Computed values

Calculations on the etch step H2O2(g) → H2O (near the surface, with no covalent bond to it) + O (on its neighbour Si and the site's own Si), with the surface's Si-Si (the named bond) parted (the first reaction of H2O2 near the Si-Si back bond of (*Si)2SiF2; once the site has reacted with 1 HF) on Si(100)-(2×1), with one H on each dimer atom (1.18 nm² cell) with HSE06-D3(BJ)//r²SCAN+rVV10 (remark: not checked against measurements) yield a reactant adsorption energy before reaction (negative means binding) of -0.27 eV and a reaction energy from the separated reactants to the product of -5.44 eV.
With r²SCAN+rVV10, we obtain for the reaction O-SiMe2(NMe2)* + H2O → O-SiMe2(OH)* + HNMe2 (co-reactant's ligand exchange; following O-H* + SiMe2(NMe2)2 → O-SiMe2(NMe2)* + HNMe2; the grafted Si is bonded to one O of the surface) on α-cristobalite SiO2(101) with 4.9 single silanols per nm² (1.63 nm² cell) (remark: not checked against measurements) a reactant adsorption energy (negative if bound) of -0.76 eV, an energy of reaction between isolated reactants and isolated products of -0.19 eV, an E(separated products, best site found) − E(separated reactants) of -0.47 eV, a pre-desorption reaction energy, from separated reactants to adsorbed products of -0.46 eV and an E$_{des}$ of the gaseous product of 0.27 eV.
Calculations on the reaction SiH3Cl(g) → SiH2Cl* + H* (dissociative adsorption; SiH2Cl goes to the Ge atom and H to the Si atom) at the two atoms of one dimer (bare Si and bare Ge) on bare silicon (001) wafer surface, 2×1 reconstructed (2.36 nm² surface cell) with r²SCAN+rVV10 (remark: not checked against measurements) yield a reactant adsorption energy (negative if bound) of -0.50 eV and a reaction energy relative to the separated reactants of -2.04 eV.
With r²SCAN+rVV10, we obtain for the etch step (*N)SiF3 + HCl(g) → *NH + SiClF3(g) (HCl breaking the last Si-N back bond; once the site has reacted with 2 HF) on amorphous Si$_3$N$_4$ surface with 4.3 F/nm² and 4.3 NH/nm² (at the Si atom initially coordinated to three F at 1.57, 1.57 and 1.58 Å and one N at 1.68 Å, breaking the 1.68 Å bond, 1.16 nm² supercell) (remark: not checked against measurements; one patch of a glass that a learned potential made; one site of one small amorphous model; the reference surface relaxed to a lower form; the surface is metastable, as it has a lower form) an E$_{ads}$ of the reactant (negative if bound) of -0.35 eV.
With rev-vdW-DF2//r²SCAN+rVV10, we obtain for the ligand transfer F* + Si(CH3)4 → CH3* + SiF(CH3)3, which hands CH3 to a top Al atom (originally bonded to 2 O and 2 F) on amorphous Al$_2$O$_3$ with 7.2×10¹⁴ F atoms/cm² (1.11 nm² surface cell) (remark: not checked against measurements; one patch of a glass that a learned potential made; the surface is metastable, as it has a lower form) a reactant adsorption energy before reaction (negative means binding) of -0.40 eV, an energy of the adsorbed product state with respect to the separated reactants of -0.08 eV and a reaction energy with the surface in its lowest-energy configuration found, separated reactants to separated products of 0.20 eV.